First-principles data

gas-phase oxidative addition of HCl to Pt(PF3)3 to form PtHCl(PF3)3 | ωB97M-V//ωB97X-D3(BJ) (remark: this method missed its lab check on transition metals' reaction enthalpies; the path may end in a higher isomer of the product) | 298 K reaction enthalpy: -22.3 kJ/mol | reaction free energy ΔG at 100 °C and 1 bar: 34.6 kJ/mol | reaction free energy ΔG at 200 °C and 1 bar: 50.5 kJ/mol | reaction free energy ΔG at 300 °C and 1 bar: 66.4 kJ/mol | reaction free energy ΔG at 400 °C and 1 bar: 82.3 kJ/mol
the gas-phase reaction InCl3 + HF → InFCl2 + HCl | ωB97M-V//PBE0-D3(BJ) (remark: not checked against measurements) | ΔH_298K for the reaction: 53.4 kJ/mol | ΔG_r at 298 K and 1 bar: 49 kJ/mol | ΔG_r at 500 K and 1 bar: 47 kJ/mol | ΔG_r at 700 K and 1 bar: 44 kJ/mol
abstraction MoCl5(g) + H(g) → MoCl4(g) + HCl(g) | ωB97M-V//ωB97X-D3(BJ) (remark: this method missed its lab check on transition metals' reaction enthalpies) | 298 K reaction enthalpy: -272.4 kJ/mol | reaction free energy ΔG at 100 °C and 1 bar: -285.7 kJ/mol | reaction free energy ΔG at 200 °C and 1 bar: -288.6 kJ/mol | reaction free energy ΔG at 300 °C and 1 bar: -291.2 kJ/mol | reaction free energy ΔG at 400 °C and 1 bar: -293.4 kJ/mol
gas-phase ligand-exchange reaction IrCl(CO)3 + Al(CH3)3 → Ir(CH3)(CO)3 + Al(CH3)2Cl | r2SCAN-D4//ωB97X-D3(BJ) (remark: not checked against measurements) | 298 K reaction enthalpy: -56.9 kJ/mol
gas-phase reaction Ru(chd)(CO)2 + HOSiH2OSiH2OH → RuH(OSiH2OSiH2OH)(chd)(CO)2, second reactant: a molecular model of a pair of neighbouring silanols; surface modeled: silica; chd: 1,3-cyclohexadiene | r2SCAN-D4//ωB97X-D3(BJ) (remark: not checked against measurements; the new group bends back onto the metal, which a surface may not allow) | 298 K reaction enthalpy: -57.0 kJ/mol
the gas-phase reaction Ru2Cl4(CO)6 → Ru2Cl4(CO)5 + CO | rev-vdW-DF2//PBE0-D3(BJ) (remark: the same calculation in ωB97M-V missed its lab check) | ΔH_298K of reaction: 62.8 kJ/mol
gas-phase reaction Ni(CH2CHCH2)Cp → Ni + cyclo[CH(CH2CHCH2)CHCHCHCH] | RPBE//PBE0-D3(BJ) (remark: not checked against measurements; a ground state's spin is unsure) | ΔH_298K of reaction: 361.9 kJ/mol
gas-phase reaction Si(nPr)(OMe)3 + HF → Si(nPr)F(OMe)2 + MeOH | r2SCAN-D4//PBE0-D3(BJ) (remark: not checked against measurements) | ΔH_298K for the reaction: -45.3 kJ/mol
gas-phase reaction TiCp(OMe)3 → TiCpH(OMe)2 + HCHO | ωB97M(2)//PBE0-D3(BJ) (remark: not checked against measurements) | ΔH_298K for the reaction: 206.9 kJ/mol
the gas-phase addition MoO2Br2 + Si2H6 → Mo(SiH3O)2Br2 | ωB97M-V//ωB97X-D3(BJ) (remark: not checked against measurements) | 298 K reaction enthalpy: -202.9 kJ/mol | reaction free energy ΔG at 100 °C and 1 bar: -150.2 kJ/mol | reaction free energy ΔG at 200 °C and 1 bar: -134.3 kJ/mol | reaction free energy ΔG at 300 °C and 1 bar: -118.1 kJ/mol | reaction free energy ΔG at 400 °C and 1 bar: -101.9 kJ/mol
gas-phase reaction Pt(acac)2 → Pt(acac)(CH3) + CH3C(O)CHCO, acac: acetylacetonate | r2SCAN-D4//PBE0-D3(BJ) (remark: not checked against measurements) | ΔH_298K of reaction: 310.1 kJ/mol
the gas-phase reaction Ti(NEtMe)4 → Ti(NHMe)(NEtMe)3 + C2H4 | PBE0-D3(BJ) (remark: not checked against measurements) | ΔH_298K for the reaction: 95.8 kJ/mol | ΔS(298 K, 1 bar) for the reaction: 167 J/(mol K)
gas-phase reaction ZnHBr → Zn + HBr | CCSD(T)//PBE0-D3(BJ) (remark: not checked against measurements) | ΔH_298K for the reaction: 131.3 kJ/mol
the gas-phase reaction Al(N(CH3)2)2(CH3) → AlH(N(CH3)2)(CH3) + CH3NCH2 | PBE0-D3(BJ) (remark: the same calculation in ωB97M-V missed its lab check) | ΔH_298K of reaction: 175.7 kJ/mol | reaction entropy change, ΔS_r, at 298 K and 1 bar: 167 J/(mol K)
gas-phase reaction GaMe2Cl + HF → GaMe2F + HCl | ωB97M-V//PBE0-D3(BJ) | ΔH_298K for the reaction: 25.0 kJ/mol | ΔG_r at 298 K and 1 bar: 23 kJ/mol | ΔG_r at 500 K and 1 bar: 22 kJ/mol | ΔG_r at 700 K and 1 bar: 21 kJ/mol
gas-phase reaction Al(CH3CH(CH2)CH3)Br2 → Al(CH3CH(CH2)CH3)Br + Br | rev-vdW-DF2//PBE0-D3(BJ) (remark: not checked against measurements) | ΔH_298K of reaction: 404.0 kJ/mol